{"compound": "ZrSi2", "space_group": "Cmcm", "system": "bismuth at the zirconium position (Bi(Zr)), rich limits set by the pure elements or spontaneous vacancies, ignoring other compounds", "method": "RPBE on r2SCAN geometries", "remark": "not checked against measurements", "solution energy of Bi under Zr-rich conditions, relative to bulk Bi [eV]": 5.22, "solution energy of Bi under Si-rich conditions, relative to bulk Bi [eV]": 3.56}